{"formula": "AuNbS2", "sg": "P-6m2, no. 187", "case": "(10-10) face, outermost layer Nb, subsurface AuS2", "xc": "DFT-r2SCAN", "work function φ [eV]": 3.72}
{"formula": "Ba7Fe(BO3)6", "sg": "P-1, no. 2", "case": "(100) face, outermost layer Ba, subsurface 2 O, from the bulk band edges", "xc": "DFT-r2SCAN", "E_vac − E_CBM [eV]": 3.31}
{"formula": "GaSb", "case": "Be-H pair (Be_Ga–H_i)", "xc": "DFT-HSE06", "remark": "at or just beyond a band edge in HSE06", "trap level Et − Ev (0/2-) [eV]": 0.85, "trap depth Ec − Et (0/2-) [eV]": -0.10}
{"formula": "EuAl3(BO3)4", "sg": "C2", "case": "(110) surface, ending in O over O, B and O, from the bulk band edges", "xc": "DFT-HSE06", "ionisation energy [eV]": 8.92}
{"formula": "Tm3Ni6Al2", "sg": "Im-3m, no. 229", "case": "(211) face, outermost layer half a layer of Al, subsurface Tm", "xc": "DFT-r2SCAN", "Al surface-atom displacement along the outward normal, referenced to the slab center [Å]": -0.09}
{"formula": "SrBiO2Br", "sg": "Cmcm, no. 63", "case": "H in an interstitial position (H_i), in the growth environment that most promotes this defect", "xc": "r2SCAN with HSE06 band edges", "E_form (EF at midgap) [eV]": 1.17}
{"formula": "GdLaSn2O7", "sg": "Fd-3m", "case": "random alloy", "xc": "DFT-r2SCAN", "ΔHf [eV atom⁻¹]": -2.81}
{"formula": "Zr2Co2In", "sg": "P4/mbm, no. 127", "case": "(110) face, outermost layer 2 In, subsurface Zr and, on the other side, outermost layer Zr, subsurface Co", "xc": "DFT-r2SCAN", "surface energy averaged over both terminations [J/m^2]": 1.89, "average tensile surface stress (τ11 + τ22)/2 [N/m]": 1.4}
{"formula": "YB3O6", "sg": "Ibam, no. 72", "case": "N substitutional on O (NO), Wyckoff position 16k (0.15, 0.4, 0.15)", "xc": "r2SCAN with HSE06 band edges", "N_unpaired (q = +2)": 1, "N_unpaired (q = +1)": 0.00, "N_unpaired (q = 0)": 1, "N_unpaired (q = -1)": 0.00}
{"formula": "spinel ZnIn2O4", "sg": "Fd-3m, no. 227", "case": "(110) face, outermost layer half a layer of InO2, subsurface ZnInO2", "xc": "DFT-r2SCAN", "offset of occupied surface levels above the VB edge [eV]": 0.85, "mean of the two principal surface stresses (tension positive) [N/m]": -0.4}
{"formula": "K2GeAs2", "sg": "Ibam", "case": "As vacancy", "xc": "r2SCAN+rVV10 with HSE06 band edges", "N_unpaired (q = +1)": 0.00, "N_unpaired (q = 0)": 1, "N_unpaired (q = -1)": 0.00}
{"formula": "Sr2LaGaO5", "sg": "Fmmm", "case": "V on Ga's site", "xc": "r2SCAN with HSE06 band edges", "N_unpaired (q = +2)": 0.00, "N_unpaired (q = +1)": 1, "N_unpaired (q = 0)": 2, "N_unpaired (q = -1)": 3, "N_unpaired (q = -2)": 4}
{"formula": "Rb5LiO2Te", "sg": "P4/mmm, no. 123", "case": "N substitutional on O (NO)", "xc": "DFT-HSE06", "trap level Et − Ev (+/0) [eV]": 0.69, "trap depth Ec − Et (+/0) [eV]": 1.26}
{"formula": "VP2", "sg": "C2/m, no. 12", "case": "(100) face, outermost layer P, subsurface P and V", "xc": "DFT-r2SCAN", "mean of the two principal surface stresses (tension positive) [N/m]": 0.4}
{"formula": "AgDy3GeS7", "sg": "P6_3, No. 173", "case": "antisite Dy on the Ag sublattice, in the growth that favours it most", "xc": "r2SCAN with HSE06 band edges", "remark": "further charges may be stable", "E_form (EF at midgap) [eV]": 1.86}
{"formula": "NaBC6H3F5", "sg": "P2_1, no. 4", "case": "(100) face, outermost layer HF, subsurface F, from the bulk band edges", "xc": "DFT-HSE06", "ionisation energy [eV]": 6.71}
{"formula": "LiPb2BiO4", "sg": "Pmmn, no. 59", "xc": "r2SCAN+rVV10", "layer thickness between outermost atomic planes [Å]": 2.33, "bulk interlayer spacing [Å]": 4.85, "d_min (interlayer, atom to atom) [Å]": 3.04}
{"formula": "K4SnO4", "sg": "P-1", "case": "(101) surface, ending in K over K and O, from the bulk band edges", "xc": "DFT-r2SCAN", "E_vac − E_CBM [eV]": 0.55}
{"formula": "Ag2InAlTe4", "sg": "I-4, no. 82", "case": "vacancy on the Te sublattice (VTe)", "xc": "DD-RSH-CAM", "trap level Et − Ev (2+/0) [eV]": 0.48, "trap depth Ec − Et (2+/0) [eV]": 1.36, "trap level Et − Ev (0/-) [eV]": 1.27, "trap depth Ec − Et (0/-) [eV]": 0.57, "trap level Et − Ev (-/2-) [eV]": 1.40, "trap depth Ec − Et (-/2-) [eV]": 0.44}
{"formula": "C7H9BrCuN", "sg": "C2/c, no. 15", "case": "(100) face, outermost layer 2 H, subsurface 2 H and 2 C, from the bulk band edges", "xc": "DFT-HSE06", "E_vac − E_CBM [eV]": 2.30}
{"formula": "Hg2ZnS3", "sg": "Cmc2_1, no. 36", "case": "(110) face, outermost layer HgZnS, subsurface S, from the bulk band edges", "xc": "DFT-HSE06", "ionisation energy [eV]": 6.23}
{"formula": "LaPd5", "sg": "P6/mmm, no. 191", "case": "(10-11) face, outermost layer half a layer of Pd, subsurface Pd and LaPd2", "xc": "DFT-r2SCAN", "surface energy γ [J/m^2]": 1.50}
{"formula": "zircon-type ZrSiO4", "case": "Al-N pair (AlSi–NO)", "xc": "DFT-HSE06", "remark": "Al_Si–N_O(+6) has rearranged away from the named sites; Al_Si–N_O(+6) may not be converged; shallow levels aren't counted", "highest stable charge state [e]": 6}
{"formula": "SrCr2O4", "sg": "Pmmn", "case": "(201) surface, ending in Sr (out of SrO8) over 8 O (out of SrO8) and Sr2Cr8, from the bulk band edges", "xc": "DFT-HSE06", "E_vac − E_CBM [eV]": 1.11}